First-principles data

| Compound | Symmetry | Case | Method | Result |
|---|---|---|---|---|
| 1T-SiTe2 | P-3m1 | +2% uniaxial strain along [11-20] | r2SCAN+D3(BJ) | mean transverse normal strain -0.768 % |
| O8Sr3Ta2 | R-3m, #166 | - | GGA-PBEsol | V/N 15.5 A^3/atom |
| Ga3In4P7 | R3m, #160 | - | r²SCAN | lowest Γ-point phonon frequency excluding acoustic modes (imaginary reported as negative) 34.65 cm^-1; mean κ_lat (T = 300 K) 29.27 W/m-K; basal-plane (⊥ c) lattice thermal conductivity at T = 300 K 31.74 W/m-K; c-axis κ_lat at 300 K 24.34 W/m-K; directionally averaged lattice thermal conductivity at 300 K without isotope scattering 29.78 W/m-K |
| NaAuTe | P63mc | - | r²SCAN | heat of formation -0.62 eV/atom |